Simulation summary

r2SCAN+U run on bismuth nickelate [P-1] finished: bulk modulus = 126 GPa
r2SCAN+U run on FePdPtTiO6 [Cccm] finished: volume = 11.2 Å³ per atom
r²SCAN run on RuPtAl2(103) surface [P4/mmm] finished: surface energy = 2.18 J/m²
r²SCAN run on ZnAl3ON3 [P3m1] finished: net moment = 0.00 μB per atom
r²SCAN run on Te2SO7 [Pmn21] (remark: without LO-TO splitting) finished: top optical phonon = 1187 cm⁻¹
Boltzmann equation in r2SCAN+U run on AgFeGe2O6 [C2/c], temperature: 300 (remark: without scattering by spins) finished: mean lattice thermal conductivity in r2SCAN+U at 300 K = 2.15 W/(m K), lattice thermal conductivity in its worst direction at 300 K by the Boltzmann equation in r2SCAN+U = 1.98 W/(m K), ratio of the best direction's lattice thermal conductivity to the worst's at 300 K by the Boltzmann equation in r2SCAN+U = 1.24
r²SCAN run on Sc6Sn2O [P-3m1] (remark: the magnetic order is undecided) finished: largest atomic moment = 0.36 μB, magnetisation = 0.32 T, size of the spin polarisation at Fermi level = 0.00 %, lead of parallel spins over the best other order = 4 meV per magnetic atom
r2SCAN+rVV10 run on O3-type sodium cobalt oxide finished: shear modulus = 108 GPa, Young's modulus = 265 GPa
HSEsol run on MgTe2 [Pnnm] finished: energy of formation = -0.68 eV per atom
r²SCAN run on Na2NiHfO4 [P2/m] finished: energy of formation = -2.39 eV per atom
Meep, on r2SCAN run on Ba2OsIr3B4 [P-4m2] finished: wire-grid extinction ratio at 248 nm = 35.2 dB, wire-grid transmittance at 248 nm = 44 %
r²SCAN run on Al2Zr2GeO6(BO3)2(011) surface [C2] finished: surface energy = 1.36 J/m²
ensemble Monte Carlo (on r2SCAN's valleys corrected by HSE06) run on gamma′-gallium selenide, bands: hse06, direction: fastest, kelvin: 300, field: 100, length: 50 finished: electron mobility along the field by Monte Carlo = 910 cm²/(V s)
the bands' velocities (r2SCAN, with PBEsol's spin-orbit correction) run on CsHf3Bi4Sb [P6/mmm], spin-orbit: if heavy finished: plasma energy in r2SCAN, with any correction for spin-orbit coupling = 3.35 eV
r²SCAN run on Tb4CuAl12 [Im-3m] finished: shear modulus = 64 GPa, Young's modulus = 152 GPa
r²SCAN run on CdZnO2(120) surface [Pmc2_1] finished: ionization potential = 5.55 eV
r2SCAN, with independent particles run on Zr2TiO3 [P-6], gap: HSE06, wavelength: 365, period: 100, width: 30, height: 150 finished: film's refractive index n at 365 nm = 2.05, film's extinction coefficient k at 365 nm = 2.32
r²SCAN run on bismuth oxide [Pccn] finished: mean electron mass = 0.51 electron masses
HSE run on InCTe [P-6m2] finished: theoretical least direct gap = 0.10 eV
r²SCAN run on SnV2O7 [Pa-3] finished: bulk modulus = 67 GPa
r2SCAN+rVV10, from the Fermi surface run on Cu3Sn [P63/mmc] finished: mean plasma frequency = 7.34 eV
r²SCAN run on Th2Ni2InBi [I-42d] finished: volume = 24.1 Å³ per atom
G0W0 from r2SCAN run on Ti4GaC3 [P63/mmc] finished: lifetime of electrons at 2 eV by G0W0 = 9.2 fs, inelastic mean free path of electrons at 2 eV by G0W0 = 2.5 nm, inelastic mean free path of electrons at 5 eV by G0W0 = 0.5 nm, lifetime of holes at 2 eV by G0W0 = 12.5 fs, inelastic mean free path of holes at 2 eV by G0W0 = 4.3 nm
HSE run on Sr4SnTe5 [C2/m] finished: theoretical least direct gap = 2.67 eV, theoretical band gap with spin-orbit coupling = 2.32 eV
r2SCAN+rVV10 run on Sc2Cd2O [Fd-3m], (331) surface finished: surface energy = 1.20 J/m²
r²SCAN run on LiCuFeSnS4 [I-4] finished: energy of formation = -0.70 eV per atom
r2SCAN+rVV10 run on KLiZn2As2 [P-3m1] finished: density = 4.39 g/cm³, energy above competing phases = 32 meV/atom, cohesive energy = 2.58 eV/atom
r2SCAN+rVV10 run on Sc2Si2O7 [P43212] finished: density = 3.67 g/cm³, energy above competing phases = 18 meV/atom, cohesive energy = 6.93 eV/atom [measured: Sc2Si2O7 (thortveitite, C2/m): density = 3.3 g/cm³]
r²SCAN run on FeCoNiSi2P4 [P-1] finished: density = 5.03 g/cm³, cohesive energy = 4.44 eV/atom, states at Fermi level = 0.136 per eV per atom
r2SCAN+U with independent particles and r2SCAN+U's gap, at long wavelengths run on La3TaV2O9 [P2_1/c], gap: own, wavelength: 589, thickness: 50 finished: long-wave refractive index by independent particles = 2.47, long-wave birefringence by independent particles = 0.026
r²SCAN run on GaZr4N3 [P6_3/mmc] finished: net moment = 0.00 μB per atom
r2SCAN+rVV10 run on Cd3InAsS3 [P3m1] finished: shear modulus = 19 GPa, Young's modulus = 52 GPa